Computed values

* baddeleyite-type HfO2, defect pair of interstitial oxygen and a silicon-on-hafnium substitution, charge -1, spin 1/2, about C1 symmetry, nucleus: Hf with 7 O at 2.06 to 2.20 Å, 2.14 Å from the atom with the most spin: r2SCAN on HSE06 geometries (remark: this charge is never the stable one; the isotropic part lacks core polarization) isotropic ¹⁷⁷Hf hyperfine coupling a -9.05 MHz, axial ¹⁷⁷Hf hyperfine coupling b (A∥ = a + 2b) 0.73 MHz